Simulation summary

When monoclinic AgAlWO5 in Cc is calculated with r²SCAN, the net magnetic moment μ is 0.00 Bohr magnetons per atom.
We ran a calculation of effective masses (r²SCAN on HSE06's structure, without spin-orbit coupling) on beta-Li3Sb and found that its smallest principal effective mass of holes is 0.36 m0, its effective hole mass mh* along the direction of largest mass is 0.36 m0, its energy separation to the next band at the valence band maximum is 0.32 eV, its minimum energy separation to the next conduction band for states near the CBM is 2.24 eV and its smallest energy separation to the next band among states near the valence band maximum is 0.00 eV.
We ran r²SCAN's bands with HSE06's correction to the gap (with spin-orbit coupling) on tetragonal MgGa2Te4 in P-42m (temperature: 300, carriers: electrons, doping: 19) and found that its computed energy gap including spin-orbit interaction is 1.25 eV.
When trigonal NaBaLaI6 in P3 is calculated with r²SCAN+rVV10, the formation energy is -1.79 eV/atom.
We ran r²SCAN on CePtN in R-3m and found that its formation energy is -0.98 eV/atom.
We ran r²SCAN on Ca2H2O in P-3m1 and found that its net magnetic moment μ is 0.00 Bohr magnetons per atom.
We ran r²SCAN on tetragonal NbMoN in P4/nmm and found that its volume is 12.4 Å³/atom.
When trigonal In4GeSiS4 in P3m1 is calculated with HSE, the formation energy is -0.50 eV/atom.
When orthorhombic Rb2ZnTe2 in Pmmn is calculated with r²SCAN+rVV10, the computed band gap Eg is 1.18 eV.
We ran r²SCAN on Ba2RhGe in P-6m2 and found that its volume is 31.8 Å³/atom.
We ran HSE on tetragonal Tl5S2I in P4/mbm and found that its computed band gap Eg is 0.72 eV.
We ran HSE on Li3MgCd2As3 in I-4m2 and found that its computed band gap Eg is 1.30 eV.
We ran r²SCAN+rVV10 on monoclinic In2HSe3I in Cm and found that its calculated density is 4.94 g/cm3, its energy relative to the most stable decomposition products is 94 meV per atom and its cohesive energy of the solid is 2.89 eV/atom.
We ran r²SCAN on hexagonal Hf2Ta2Cu3 in P6/mmm and found that its volume is 16.1 Å³/atom.
We ran r²SCAN on hexagonal CsC8 in P6/mmm and found that its volume is 14.3 Å³/atom.
We ran GGA-PBEsol on Y3As2Te in P-3m1 and found that its square-wire resistivity ρ (w = 8 nm, T = 300 K) is 40.8 μΩ·cm.